| Crystal | Case | Functional | Remark | Stable charge state q at EF = EV (amorphous Si3N4) [e] | Defect charge state with the Fermi level at the conduction band edge of amorphous Si3N4 [e] |
|---|---|---|---|---|---|
| hydrogen interstitial close to the amorphous Al2O3/amorphous Si3N4 interface | z = 3.8 Å into a-Si3N4 (z = 0 at interface 2), nearest bonded atoms 1 N at q = +1 and 1 Si at q = -1 | r2SCAN meta-GGA | one site in one model; shallow levels aren't counted; its depth differs with its charge | 1 | -1 |
| interstitial-type N defect near the boundary of a SiO2 layer on Si3N4 | in a-SiO2, 1.1 Å from interface 2, nearest neighbours 1 N + 1 Si (q = +1) and 3 Si (q = -3) | HSE06 hybrid DFT | one site in one model; shallow levels aren't counted; includes a wider rearrangement of the stack; the defect moves or rebonds away from this site; its depth differs with its charge | 1 | -3 |